Calculated properties

With DFT (r2SCAN), we obtain for cleavage through a sheet of In on Cu sites in the (111) plane of Cu (space group Fm-3m) (4.52 In per nm² or 1 per 4 primitive cells of the plane, neutral cell, cut between atomic planes 2.06 Å apart) (remark: not checked against measurements) a change in the rigid work of separation per In atom (from the pure crystal's) of -0.90 eV, a peak traction (in rigid separation) of 17.9 GPa and a relative change in the peak traction (from the pure crystal's) of -19.4 %.
Calculations on cleavage through a sheet of In on Al sites in the (10-10) plane of AlN (space group P63mc) (wurtzite structure, 1.62 In per nm² or 1 per 4 primitive cells of the plane, neutral cell, cut between atomic planes 1.79 Å apart, with Al and N outermost on both sides) with PBEsol on rescaled r²SCAN geometries (remark: not checked against measurements) yield a change in the rigid work of separation per In atom (from the pure crystal's) of -0.84 eV, a peak traction (in rigid separation, estimated at r2SCAN's peak opening) of 40.9 GPa and a relative change in the peak traction (from the pure crystal's, estimated at r2SCAN's peak opening) of -2.8 %.